Simulation summary

| Formula | Symmetry | Case | Functional | Remark | Surface energy γ [J/m^2] |
|---|---|---|---|---|---|
| Pb2SSe | R-3m | (11-20) facet, 8.6 Å film | PBEsol | doubtful: it includes the strain energy of another functional's geometry | 0.4 |
| δ-WN | P-6m2 | (11-20) facet, 4.3 Å film | LDA | doubtful: it includes the strain energy of another functional's geometry | 2.6 |
| K2MgH2F2 | I4/mmm | (001) facet, 19.9 Å film | SevenNet-l3i5 (machine-learned potential) | - | 0.1 |
| tetragonal YOCl | P4/nmm | (100) facet, 7.8 Å film | MACE-MPA-0 (machine-learned potential) | - | 0.7 |
| DyPtBi | F-43m | (110) facet, 4.7 Å film | PBEsol | - | 1.0 |
| gamma′-TiNi3 | - | (111) facet, 6.2 Å film | r²SCAN+rVV10 | doubtful: it includes the strain energy of another functional's geometry | 2.7 |
| ZrCrCN | P3m1 | (11-20) facet, 9.1 Å film | PET-OMat-S (machine-learned potential) | - | 1.0 |
| alpha-CuInSe2 | - | (110) facet, 8.2 Å film | PBEsol | - | 0.4 |
| MoPt2-type VNi2 | - | (110) facet, 10.3 Å film | MACE-MPA-0 (machine-learned potential) | - | 2.3 |
| Ga3As2Sb | Cc | (010) facet, 3.6 Å film | PBEsol | - | 0.5 |
| YIn2N3 | Immm | (010) facet, 7.2 Å film | PET-OMAD-S+D3(BJ) (machine-learned potential) | - | 1.4 |
| Ga3AlAs4 | R3m | (11-20) facet, 6.0 Å film | LDA | doubtful: it includes the strain energy of another functional's geometry | 0.9 |
| L10 AuAg | P4/mmm | (110) surface, 6.2 Å film | PBEsol | doubtful: it includes the strain energy of another functional's geometry | 1.4 |
| RuIr | P-3m1 | (10-10) facet, 9.4 Å film | PBE | doubtful: it includes the strain energy of another functional's geometry | 3.1 |
| chalcopyrite CuAlTe2 | - | (110) facet, 8.6 Å film | PBEsol+D3 | doubtful: it includes the strain energy of another functional's geometry | 0.6 |
| GeSi2N4 | P2_1/m | (010) facet, 5.9 Å film | PET-MAD-S 1.6 (machine-learned potential) | - | 2.6 |